[r2SCAN] GeN2Y3 [C2/m, #12], (11-1) face: E_vac − EF = 3.0 eV
[HSE06] Cu3MgNi4O48V16 [C2, #5]: atomic volume = 13 Å³ per atom
[HSE06] Ca2Zn2As3 [C2/m]: calculated smallest direct band-gap energy Eg,dir = 0.86 eV, calculated band gap with SOC = 0.81 eV
[r2SCAN+rVV10] Br4K2Pd [P4/mmm, #123]: formation enthalpy = -1.3 eV per atom [measured: formation enthalpy -938.1 kJ/mol, or -1.389 eV/atom (298 K)]
[r2SCAN+rVV10] pyrochlore O7Pr2Sn2 (remark: 4f moments left out): net magnetization = 0.0 Bohr magnetons per atom
[r2SCAN+rVV10] AsCeNRu [P4/nmm, #129]: formation enthalpy = -1.2 eV per atom
[the study of adsorption in HSE06+D4 (starting from r2SCAN's structures)] ZnTiNb2O8 [C2/c], (010) surface: E_ads of CO (HSE06+D4) = -0.47 eV
[r2SCAN+rVV10] Se5Tb4 [I4/m, #87]: volumetric mass density = 7.35 g/cm³, energy relative to the most stable decomposition products = 8 meV/atom, DOS at EF = 0.32 per eV per atom